Computed values

Task: estimate the r²SCAN+rVV10 shifted to the HSE06 gap result for Ag2Al2Te3Se in C2.
Answer: theoretical optical absorption onset relative to Eg 0.20 eV, direct absorption edge (α = 10 μm⁻¹) 3.14 eV, optical absorption coefficient for vertical transitions at a wavelength of 589 nm 0.34 per μm and ideal PCE at 0.5 μm absorber thickness (direct transitions only) 16.8 %

Task: estimate the r²SCAN+rVV10 shifted to the HSE06 gap result for NbHSeS in R3m.
Answer: theoretical optical absorption onset relative to Eg 0.53 eV, direct absorption edge (α = 10 μm⁻¹) 2.92 eV, optical absorption coefficient for vertical transitions at a wavelength of 589 nm 0.00 per μm and ideal PCE at 0.5 μm absorber thickness (direct transitions only) 7.3 %